| Crystal | Symmetry | System | Functional | Result |
|---|---|---|---|---|
| 2H-CuGaO₂ | P6₃/mmc | - | DFT (r2SCAN) | band edge's slope at 300 K (valence edge at a fixed lattice) 0.01 meV/K; band edge's zero point shift (valence edge at a fixed lattice) 125 meV; band edge's shift at 300 K (valence edge at a fixed lattice) 125 meV |
| ScInS₃ | Cmc2₁ | holes | r2SCAN + SOC | Seebeck coefficient at 600 K (doping 1e+18 per cm³) 568 μV/K; Seebeck coefficient at 600 K (doping 1e+19 per cm³) 371 μV/K; Seebeck coefficient at 600 K (doping 1e+20 per cm³) 184 μV/K; Seebeck coefficient at 600 K (doping 1e+21 per cm³) 66 μV/K |